Computed values

PBEsol gives Hg_Ga (5-fold site) in orthorhombic Al₄Ga₃CuCa₂ [C222] (1 out of 9) a substitution energy of 0.0 eV. MACE-MPA-0 (machine-learned potential) gives ScHfZnIn [P4mm] a bulk modulus of 85 GPa. WC predicts that the (010) orthorhombic Ca₂PF surface [Pmmn] (t_film = 8.5 Å) has an ionization potential of 2.1 eV. rev-vdW-DF2 gives Ti6TeSe5 [Cmm2] (remark: doubtful: it relaxed to a cell whose proportions differ from the given one's by over 8%) a calculated band gap of 0.0 eV. PBEsol+DMFT predicts that the (110) surface of MnRhSb [F-43m] (4.2 Å film) has a calculated band gap of 0.0 eV. MACE-MPA-0 (machine-learned potential) predicts that tetragonal Mn₅Si [P4/mmm] has a shear modulus (Hill average) of 83.74 GPa, a Young's modulus (Hill average) of 215.7 GPa, an elastic constant C11 of 214.7 GPa, an elastic constant C12 of 140.9 GPa, an elastic constant C13 of 144.1 GPa and an elastic constant C33 of 240.3 GPa. PBEsol gives the (100) surface of GaAlBAs3 [Imm2] (9.4 Å film) a surface energy of 0.8 J/m². r2SCAN predicts that tetragonal CuNi₂Ru [P4/mmm] has a lattice constant a of 2.582 Å, a lattice constant c of 6.921 Å, a density of 10.15 g/cm³, a mean distance to the nearest neighbour of 2.504 Å and a shortest distance between two atoms of 2.492 Å. r2SCAN predicts that NaBC [P-6m2] has an elastic constant C44 of 51.89 GPa, a Poisson's ratio (Hill average) of 0.179, a longitudinal speed of sound in a polycrystal of 10.57 km/s, a transverse speed of sound in a polycrystal of 6.606 km/s and an elastic Debye temperature of 1024 K. r2SCAN gives Hg_In in cubic InIrZrMg [F4̄3m] (1 out of 8) a lattice constant a of 6.598 Å, a mean distance from the doped site to its 8 nearest neighbours of 2.857 Å and a change in volume per atom of 0.040 %. PBEsol predicts that the (101) tetragonal Pd₃Sc₂Y surface [P4/mmm] (t_film = 9.4 Å) has a density of states within about 0.2 eV of the Fermi level of 0.691 states/eV per atom. BEEF-vdW predicts that a sheet of UNI [P4/nmm] (2 layers) (remark: doubtful) has a density of states within about 0.2 eV of the Fermi level of 1.314 states/eV per atom and a spin polarisation near the Fermi level of 100 %. rev-vdW-DF2 gives the (100) surface of Sc2Ru3Al [Cmmm] (6.5 Å film) (remark: doubtful) a density of states within about 0.2 eV of the Fermi level of 1.069 states/eV per atom. PET-MAD-S 1.6 (machine-learned potential) gives Ag8In3 [C2/m] a formation energy of 0.0 eV per atom. HSE06 gives Au_Ga in orthorhombic AlGaCuHf [Pmmm] (1 out of 8) a density of states within about 0.4 eV of the Fermi level of 0.304 states/eV per atom. r2SCAN gives a neutral Te-on-Hg antisite in HgZn2Te3 [Cm] (30-atom cell, from the pure elements) a formation energy of 1.9 eV. r²SCAN+SOC predicts that Nb6CN2 [P-31m] (remark: doubtful: it includes the strain energy of another functional's geometry) has a formation energy of -0.9 eV per atom. PET-OMat-S (machine-learned potential) predicts that monoclinic Cd₄Ba₂Li₄SiGe₃ [Cm] has a bulk modulus of 38 GPa. Stillinger-Weber (force field) predicts that the (100) tetragonal HgCdS₂ surface [P4̄m2] (t_film = 6.2 Å) has a surface energy of 0.8 J/m². PBEsol gives rhombohedral Ti₂HfLa₄O₁₂ [R3̄] a volume of 13 Å³ per atom. r2SCAN gives a neutral O interstitial in Li3Tl [Fm-3m] (32-atom cell) a largest shift of a host atom of 0.584 Å. LDA predicts that cubic SnAuLaCa [F4̄3m] has a calculated gap between filled and empty levels of 0.000 eV. r²SCAN+SOC gives neutral Vac_Rh in tetragonal Rh₄ZrHfMg₂ [P4/mmm] (32-atom host supercell) a density of states within about 0.4 eV of the Fermi level of 0.377 states/eV per atom. HSE06 predicts that LaAg3Zn2 [P63/mmc] has a density of states within about 0.4 eV of the Fermi level of 0.406 states/eV per atom.